LuAsS2 (space group Cm); r2SCAN; transverse sound velocity v_t of the polycrystalline aggregate: 1.798 km s⁻¹; θ_D from elastic constants: 200.6 K
Sr2LuFeO6 (space group Fm-3m); vdW-DF2 (remark: not the ground state; doubtful: the gap is so narrow that the bands may be crossed or inverted); computed band-gap energy: 0.11 eV
Na2VI3F (space group Immm); r2SCAN; mean atomic volume: 28.7 A^3/atom
Ag4CuAl5 (space group P-6m2); HSE06; mean atomic volume: 16.1 A^3/atom